{"formula": "Ti2Ni2GeSi", "sg": "R3m", "xc": "WC", "CBM effective mass [m_e]": 0.91}
{"formula": "BaGeF6 (barium hexafluorogermanate)", "sg": "R-3", "xc": "DFT (PBEsol)", "CBM effective mass [m_e]": 0.65}
{"formula": "TlMgScI2Br4", "sg": "C2", "xc": "DFT (r2SCAN)", "remark": "doubtful", "CBM effective mass [m_e]": 2.18}
{"formula": "KLiTe", "sg": "P-6m2", "xc": "TASK", "CBM effective mass [m_e]": 0.70}
{"formula": "Ba3SrTa2S9", "sg": "P-3m1", "xc": "DFT (PBEsol)", "CBM effective mass [m_e]": 0.29}
{"formula": "Ca4N2Se", "sg": "Cmcm", "xc": "DFT (PBEsol)", "CBM effective mass [m_e]": 0.34}
{"formula": "MgHg3S2SeTe", "sg": "Cm", "xc": "PBEsol+D3(BJ)", "remark": "doubtful: it relaxed to a cell whose proportions differ from the given one's by over 8%", "CBM effective mass [m_e]": 0.05}
{"formula": "MgHgS2", "sg": "C2/m", "xc": "r²SCAN-L", "CBM effective mass [m_e]": 0.45}
{"formula": "Cd7S4Se3", "sg": "R3m", "xc": "DFT (r2SCAN)", "CBM effective mass [m_e]": 0.13}
{"formula": "Be4SeO3", "sg": "P-43m", "xc": "DFT (LDA)", "CBM effective mass [m_e]": 0.44}
{"formula": "Sr3NF3", "sg": "Pm-3m", "xc": "DFT (r2SCAN)", "CBM effective mass [m_e]": 0.43}
{"formula": "Ca2Mg3CdSb4", "sg": "Cm", "xc": "DFT (PBEsol)", "remark": "doubtful", "CBM effective mass [m_e]": 0.28}
{"formula": "VIrGe", "sg": "F-43m", "xc": "LAK", "CBM effective mass [m_e]": 0.46}
{"formula": "Na2Ag2Cl3Br", "sg": "P4/mmm", "xc": "AM05", "CBM effective mass [m_e]": 0.29}
{"formula": "MgHgZn2S4", "sg": "P3m1", "xc": "DFT (PBEsol)", "CBM effective mass [m_e]": 0.15}
{"formula": "CuAgHgGeS3Te", "sg": "P1", "xc": "hybrid DFT (HSE06)", "CBM effective mass [m_e]": 0.12}
{"formula": "tetragonal LiYO2", "xc": "DFT (PBEsol)", "CBM effective mass [m_e]": 0.48}
{"formula": "Na2InGaS4", "sg": "I-4", "xc": "hybrid DFT (HSE06)", "CBM effective mass [m_e]": 0.30}
{"formula": "In4AlSb4As", "sg": "Imm2", "xc": "hybrid DFT (HSE06)", "CBM effective mass [m_e]": 0.03}
{"formula": "B6As3PSb2", "sg": "P1", "xc": "DFT (r2SCAN)", "CBM effective mass [m_e]": 0.29}
{"formula": "In3GaAl2As6", "sg": "P3m1", "xc": "DFT (r2SCAN)", "CBM effective mass [m_e]": 0.05}
{"formula": "GaBNAs", "sg": "P-6m2", "xc": "DFT (r2SCAN)", "CBM effective mass [m_e]": 0.13}
{"formula": "PbB2ZrS5O", "sg": "P1", "xc": "TASK", "CBM effective mass [m_e]": 0.62}
{"formula": "AuGaSe2", "sg": "P42/m", "xc": "DFT (PBEsol)", "CBM effective mass [m_e]": 0.66}
{"formula": "LaGaOSe2", "sg": "Aem2", "xc": "DFT (r2SCAN)", "CBM effective mass [m_e]": 1.61}
{"formula": "Hg2Mg3S5", "sg": "R3m", "xc": "HSEsol", "CBM effective mass [m_e]": 0.18}
{"formula": "MgCdSeS", "sg": "P1", "xc": "DFT (PBEsol)", "CBM effective mass [m_e]": 0.16}
{"formula": "Ba4ZrSnO8", "sg": "Cmmm", "xc": "DFT (r2SCAN)", "CBM effective mass [m_e]": 0.54}
{"formula": "Sc3GaAlN5", "sg": "I4mm", "xc": "DFT (r2SCAN)", "CBM effective mass [m_e]": 0.28}
{"formula": "Mg2Zn4SeTe5", "sg": "P3m1", "xc": "DFT (r2SCAN)", "CBM effective mass [m_e]": 0.19}
{"formula": "KICl", "sg": "Cm", "xc": "hybrid DFT (HSE06)", "CBM effective mass [m_e]": 1.10}
{"formula": "Ga4BAs5", "sg": "R3m", "xc": "hybrid DFT (HSE06)", "CBM effective mass [m_e]": 0.12}